AuS2TaO7 (space group Cmcm) | vdW-DF2 | calculated bandgap 1.37 eV
tetragonal GaNi9Ge2 (space group P4/mmm) | N12 | magnetic moment 0.02 μB/atom